{"compound": "Sb2S3", "space_group": "Pnma", "system": "sheet, 2 layers", "method": "PBE+D3(BJ)", "ionisation energy [eV]": 5.34}
{"compound": "BiCuSeO (100)", "space_group": "P4/nmm", "system": "5.9 Å thick film", "method": "PBEsol", "work function Φ [eV]": 4.06}
{"compound": "ringwoodite (Mg2SiO4)", "method": "HSE06", "computed largest eigenvalue gap in the neighborhood of the Fermi level [eV]": 6.917, "computed gap between the highest occupied and lowest unoccupied levels [eV]": 6.917, "measured": "Mg2SiO4 (forsterite, Pnma): band gap 8.8 eV (298 K, approximate value)"}
{"compound": "R8 Si", "space_group": "R-3", "system": "neutral Si vacancy (site 1 of 2), under -1% of biaxial strain in the (0001) plane, 32-atom cell, from the pure elements", "method": "optB88-vdW", "remark": "doubtful: it includes the strain energy of another functional's geometry", "E_form [eV]": 2.05}
{"compound": "ordered NiAl1.5In1.5", "space_group": "P2/m", "method": "revTPSS", "computed E_gap [eV]": 0.00}
{"compound": "β-GaSe", "space_group": "P63/mmc", "system": "sheet, 3 layers", "method": "HSE06@PBE", "ionisation energy [eV]": 5.69, "measured": "GaSe (phase not stated): ionisation energy 5.4 eV"}
{"compound": "rutile TiO2 (101)", "system": "5.0 Å thick film", "method": "AM05", "computed direct band gap [eV]": 2.514, "measured": "bulk TiO2 (rutile, P42/mnm): smallest direct gap 3.2 eV"}
{"compound": "Ca3LaIn4", "space_group": "I-4m2", "method": "PBEsol", "density ρ [g cm⁻³]": 5.318, "average nearest-neighbor distance [angstrom]": 3.235, "unit-cell parameter a [angstrom]": 7.303, "lattice parameter c [angstrom]": 8.412, "average distance from Ca to its 12 nearest neighbors [angstrom]": 3.454, "average distance from La to its 12 nearest neighbors [angstrom]": 3.458}
{"compound": "NaLiAl2O4", "space_group": "C2/m", "system": "barium dopant on a sodium site, substituted fraction x = 1/4", "method": "PBEsol", "remark": "doubtful", "substitution energy [eV]": 3.83}
{"compound": "AlB3Sb2As2", "space_group": "Pm", "method": "r2SCAN", "volume per atom [Å^3/atom]": 18.5}
{"compound": "Mo3Al3SiGe2", "space_group": "C2", "method": "PBEsol", "mean density of states in a window of roughly ±0.4 eV centred on EF [states/eV per atom]": 0.466, "mixing enthalpy with respect to P3212 MoAlGe and P3212 MoAlSi [meV per atom]": 2.537}
{"compound": "PtPd5GeSi2", "space_group": "P1", "method": "PBEsol", "mean density of states in a window of roughly ±0.4 eV centred on EF [states/eV per atom]": 0.227}
{"compound": "MoSi2", "system": "(001)-oriented film, ≈8 Å thick, Si → Al substitution at the outermost Si sites", "method": "LDA", "mean density of states in a window of roughly ±0.2 eV centred on EF [states/eV per atom]": 0.730}
{"compound": "TaNb2", "space_group": "Fmmm", "system": "(001) surface, 7.0 Å film", "method": "LDA (VWN)", "remark": "doubtful: it includes the strain energy of another functional's geometry", "surface formation energy [J m-2]": 2.39}
{"compound": "InMnO3", "space_group": "P6_3/mmc", "system": "tin dopant on a manganese site, 25% Sn doping", "method": "PBEsol", "remark": "not the ground state; doubtful", "mean density of states in a window of roughly ±0.4 eV centred on EF [states/eV per atom]": 0.170, "spin polarization near EF [%]": 19.28}
{"compound": "CdHg3STe3", "space_group": "Pmm2", "method": "PBE", "unit-cell parameter a [angstrom]": 4.591, "b lattice parameter [angstrom]": 9.202, "lattice parameter c [angstrom]": 6.454, "density ρ [g cm⁻³]": 6.877, "average nearest-neighbor distance [angstrom]": 2.741, "average distance from Hg to its 4 nearest neighbors [angstrom]": 2.800}
{"compound": "CsKMnH6 (110)", "space_group": "F-43m", "system": "6.0 Å thick film", "method": "PBE", "maximum spin magnetic moment on a single atom [μ_B]": 2.837}
{"compound": "hexagonal NbSi2 (0001)", "system": "11.0 Å thick film", "method": "LDA", "mean density of states in a window of roughly ±0.2 eV centred on EF [states/eV per atom]": 0.774}
{"compound": "CdHgTe2", "space_group": "R3m", "method": "PBEsol", "unit-cell parameter a [angstrom]": 4.604, "lattice parameter c [angstrom]": 22.50, "density ρ [g cm⁻³]": 6.853, "average nearest-neighbor distance [angstrom]": 2.815, "shortest interatomic distance d_min [angstrom]": 2.814}
{"compound": "MgZn5O6", "space_group": "P3m1", "system": "gallium dopant on a zinc site (site 2 of 5), substituted fraction x = 1/15", "method": "LDA", "remark": "doubtful: it includes the strain energy of another functional's geometry", "substitution energy [eV]": -0.09}
{"compound": "Na6SbBi", "space_group": "P-6m2", "system": "neutral Na interstitial, 24-atom cell", "method": "rVV10", "computed gap between the highest occupied and lowest unoccupied levels [eV]": 0.000}
{"compound": "ordered Sn0.25Ge0.125Si0.625", "space_group": "Cmm2", "system": "neutral antisite germanium on the tin sublattice, periodic cell with 32 atoms", "method": "HSE06@PBE", "computed largest eigenvalue gap in the neighborhood of the Fermi level [eV]": 0.687, "computed gap between the highest occupied and lowest unoccupied levels [eV]": 0.687}
{"compound": "Nb (111)", "system": "4.7 Å thick film", "method": "rev-vdW-DF2", "remark": "doubtful: it includes the strain energy of another functional's geometry", "surface formation energy [J m-2]": 2.63, "measured": "Nb (Im-3m): mean surface energy 2.1 J/m² (high temperature, printed temperature unit doubtful)"}
{"compound": "Rh3Si2", "space_group": "P-3m1", "system": "neutral interstitial oxygen, Si-rich limit, 30-atom supercell", "method": "PBEsol", "remark": "doubtful", "E_form [eV]": 1.33}